Calculated properties

A Si atom (in C4H11NSi; bonded to H and N, and to 2 Ru and Al of the surface) of reacted SiH3(NEt2) (split into C4H11NSi (on Al and Ru) and 2 × H (on Ru)) on RuAl(110) (clean surface) (coverage 1.00 × 10¹⁴ cm⁻²) was studied in r2SCAN ΔSCF on r2SCAN+rVV10 geometries (remark: not checked against measurements; other products may be lower), where its core-level Si 2p3/2 binding-energy shift (relative to Si bonded to 3 H and N in gaseous SiH3(NEt2), after adding the adsorbate-free surface's work function) equals -2.53 eV, its initial-state part of the Si 2p3/2 shift (relative to Si bonded to 3 H and N in gaseous SiH3(NEt2), after adding the adsorbate-free surface's work function) equals 0.85 eV and its final-state (screening) part of the Si 2p3/2 shift (relative to Si bonded to 3 H and N in gaseous SiH3(NEt2), after adding the adsorbate-free surface's work function) equals -3.38 eV. An O atom (bonded to 3 Ga; 3.96 Å from the defect) at interstitial H (charge -1; as H on metal; nearest metals Ga at 1.6 Å, Ga at 2.0 Å, Ga at 2.7 Å, Ga at 2.8 Å and Ga at 3.2 Å) in amorphous Ga2O3 was studied in HSE06 on r2SCAN geometries (remark: such values missed their lab check; a learned potential made the glass; usually not the lowest form at this charge), where its oxygen-17 quadrupolar coupling C_Q equals 4.98 MHz. Within r2SCAN meta-GGA, an O atom (neighbours Ga at 1.88 Å (which has 5 O), In at 2.09 Å (4 O), In at 2.11 Å (6 O); 3.06 Å from the defect) at an O vacancy (charge +1; the missing O was bonded to 3 In and 1 Zn; nearest metals In at 2.2 Å, In at 2.3 Å, Zn at 2.6 Å, In at 2.6 Å and Ga at 3.3 Å) in amorphous In-Ga-Zn oxide (In:Ga:Zn = 4:1:1) (remark: not checked against measurements; a learned potential made the glass; it may ionize in a larger cell; this form is never the stable one in HSE06) is found to have a ¹⁷O isotropic hyperfine coupling constant of -49.5 MHz, a principal ¹⁷O hyperfine coupling constant of smallest magnitude of -42.7 MHz, a ¹⁷O hyperfine principal value (intermediate in magnitude) of -43.2 MHz and a largest-magnitude principal value of the ¹⁷O hyperfine tensor of -62.7 MHz. wurtzite AlN with Ga on 8.33% of the cation sites and Lu on 8.33% of the cation sites (stress-free, one quasi-random Al40Ga4Lu4N48 cell, single domain) was studied in r2SCAN+rVV10 (remark: this method missed its lab check), where its piezoelectric coefficient d33 equals 6.3 pm/V, its piezoelectric coefficient d31 equals -2.6 pm/V, its piezoelectric coefficient d15 equals -3.1 pm/V and its d33,f of a substrate-clamped film along the c axis equals 4.56 pm/V. One Ne atom in amorphous Si₄₀C₄₄H₆₀ (SiC:H, [H] = 42 at.%) (most stable location in one simulation box, center-to-nearest-atom distance in undisturbed glass: 2.37 Å, shortest contact: Ne···H 2.42 Å) was studied in r2SCAN on r2SCAN+rVV10 geometries (remark: not checked against measurements; the glass is a bond-switching model), where its solution energy (relative to the free gas, negative if bound) equals -0.01 eV. Cu6/Ir(111) (before reaction with the surface) was studied in GGA-PBEsol (remark: the same calculation in r2SCAN+rVV10 missed its lab check), where its energy of the heaped or upright form less the flat-lying form equals 0.80 eV. gaseous HfF(NMe2) (name: (dimethylamido)fluorohafnium) was studied in binary-encounter-Bethe (BEB) theory on Hartree-Fock orbitals with an ωB97M-V threshold (remark: not checked against measurements; Hartree-Fock's electronic state may differ from DFT's), where its total electron-impact ionization cross section Q_ion(50 eV) equals 12.6 Å², its total electron-impact ionization cross section Q_ion(70 eV) equals 13.2 Å², its total electron-impact ionization cross section Q_ion(100 eV) equals 12.9 Å², its total electron-impact ionization cross section Q_ion(200 eV) equals 10.3 Å², its total electron-impact ionization cross section Q_ion(500 eV) equals 6.14 Å² and its total electron-impact ionization cross section Q_ion(1000 eV) equals 3.75 Å². Within HSE06 (partly with r2SCAN force constants) + T-matrix and Boltzmann transport, substitutional Co on the Ga site in rhombohedral GaInO₄Zn in R3m (ordered supercell, q = 0, 2 unpaired spins, defect density 1e20 cm⁻³) (remark: the same calculation in r2SCAN missed its lab check; leaves out scattering by the defect's spin or reorientation; the real, disordered material conducts heat much less well) is found to have a mean defect scattering rate of 0.5 THz phonons of 0.0016 ns⁻¹, a mean defect scattering rate of 1 THz phonons of 0.019 ns⁻¹, a mean defect scattering rate of 1.5 THz phonons of 0.086 ns⁻¹, a mean defect scattering rate of 2 THz phonons of 0.25 ns⁻¹, a mean defect scattering rate of 3 THz phonons of 16 ns⁻¹ and a mean defect scattering rate of 4 THz phonons of 6.2 ns⁻¹. The reaction O-H* + Si2H6 → O-SiH2(SiH3)* + H2 (first ligand exchange) on OH-covered a-SiO₂ with 4.1 OH sites per nm² (periodic cell with a 1.45 nm² cross section) was studied in transition-state theory on rev-vdW-DF2//r2SCAN+rVV10 (remark: r2SCAN+rVV10 missed its lab check on barriers; one patch of a glass that a learned potential made), where its log10 of the number of barrier crossings per second per free site from the gas at 1 Torr and 100 °C equals -11.6, its log10 of the number of barrier crossings per second per free site from the gas at 1 Torr and 200 °C equals -9.0, its log10 of the number of barrier crossings per second per free site from the gas at 1 Torr and 300 °C equals -7.3, its log10 of the number of barrier crossings per second per free site from the gas at 1 Torr and 400 °C equals -6.1, its log10 of the rate constant (s⁻¹) for reaction from the adsorbed state at 100 °C equals -8.0 and its log10 of the rate constant (s⁻¹) for reaction from the adsorbed state at 200 °C equals -4.1. Within r2SCAN+rVV10, Lu-doped m-HfO₂ (P21/c), 6.25 cat% Lu, with 1.56% compensating O vacancies (coherent with the (001) plane of the polar phase at 0% biaxial strain, in its own most stable orientation, one SQS supercell (Hf₃₀Lu₂O₆₃)) (remark: not checked against measurements) is found to have an average low-frequency dielectric constant at constant strain of 17.0, a static permittivity normal to the film at fixed strain, with its long axis along the film's normal and its twofold axis in the film's plane of 14.5, a mean electronic dielectric constant of 4.55, a smallest principal component of the clamped static dielectric tensor of 14.2, an intermediate principal static dielectric constant (strain-clamped) of 18.1 and a highest principal static relative permittivity at constant strain of 18.6. O-vacancy defect near the interface of an amorphous ZrO₂ film on amorphous SiO₂ (0.3 Å into the amorphous ZrO2 from interface 1, total charge +1, reaction: H in the O vacancy → the vacancy + H on a nearby anion) was studied in r2SCAN + transition-state theory with a kT/h prefactor (remark: one path at one site in one model; may include a change elsewhere in the stack; not checked against measurements), where its log10 of the ZPE-corrected forward rate constant in s⁻¹ at 125 °C equals -12.5 and its log10 of the ZPE-corrected forward rate constant in s⁻¹ at 400 °C equals -1.9. Within r2SCAN meta-GGA, diffusion of the interstitial Cu along the Σ13 (510)[001] symmetric tilt grain boundary in rock-salt TiN (remark: not checked against measurements) is found to have a [001] migration barrier of 0.58 eV.